When an In atom (with a share of the trapped electrons; neighbours O at 2.14, 2.19, 2.25 and 2.64 Å; nearest metal Zn at 2.62 Å; 3.21 Å from the defect) at interstitial H (charge -1; as a hydroxyl; nearest metals In at 2.6 Å, In at 2.8 Å, In at 2.9 Å, Ga at 3.0 Å and In at 3.1 Å) in amorphous In-Ga-Zn-O (In:Ga:Zn = 2:2:1) is calculated with r2SCAN (remark: a learned potential made the glass; the structure isn't a minimum in HSE06; metals trap two of the electrons, and in HSE06 such forms are almost never as stable as charge +1; includes a lasting rearrangement of the glass), the defect-induced increase in the s-electron population of the atom's sphere is 0.20. When GdScO3 (perovskite) (P21/m film in (001) orientation, strained +2% along both in-plane directions, a ≤ b in the pseudocubic basis) is calculated with PBEsol (remark: not checked against measurements), the lattice constant a is 4.018 Å, the unit-cell edge length b is 4.018 Å, the lattice parameter c is 3.880 Å, the volume per f.u. is 62.56 Å3, the mean interoctahedral B–X–B bond angle is 140.8 deg and the largest absolute difference between a cell angle and 90° is 3.0 deg. We ran optB88-vdW//r²SCAN+rVV10 on the reaction HfCp2Cl2 → Hf(C5H5)2Cl* + Cl* (HfCp2Cl2 = dichlorobis(cyclopentadienyl)hafnium) on pristine Pt(111) (1.07 nm² of surface per supercell) (remark: r2SCAN+rVV10 missed its lab check on barriers; a lower, reacted state exists; its electronic state is in doubt; the saddle covers only part of the step; the saddle may be that of another motion) and found that its energy barrier with respect to the adsorbed state is 0.29 eV. We ran RPBE at r²SCAN's lattice on H_{i} in Si2N2O (Cmc21, #36) (charge -1, C1 symmetry, local vibrational mode: the highest of 2, mainly a stretch of Si-H) and found that its ω_harm is 2007 cm^-1. When the P21/c phase of ZrO2 (coherent with the (111) plane of the polar phase at -3% biaxial strain, in its own most stable orientation) is calculated with r²SCAN+rVV10, the volumetric mass density is 5.993 g cm⁻³ and the effective phonon frequency of the polar modes is 350 cm^-1. We ran rev-vdW-DF2 on a stack of α-In2Se3 (fourfold side down), α-In2Se3 (fourfold side down) and α-In2Se3 (fourfold side up) (bottom to top) in AbBcA BcCaB CbAaC stacking (stacking listed bottom to top, anions in uppercase) (remark: not checked against measurements) and found that its a (fixed at the monolayer value) is 4.057 Å. We ran PBEsol on P21/c monoclinic ZrO2 with 6.25% Gd and 3.12% Ce cation-site substitution and 1.56% compensating O-site vacancies (zero stress, one Zr29Gd2CeO63 special quasirandom structure (SQS)) (remark: not checked against measurements) and found that its ε_∞ (mean) is 5.32. When the reaction Si-O + HCl → Si-Cl + H-O of one molecule with one Si-O bond in carbon-doped oxide (SiCOH) with two CH3 for every three Si (amorphous Si27C18O45H54 model) (for one representative 1.62 Å Si–O bond, attacked Si coordinated by 4 O, leaving O by 2 Si, Si–O–Si angle 145°) is calculated with rev-vdW-DF2 on r²SCAN+rVV10 geometries (remark: the same calculation in r2SCAN+rVV10 missed its lab check on reaction energies; the glass is a bond-switching model), the energy of reaction from the separated gas molecule and glass, negative when energetically favored is 0.54 eV.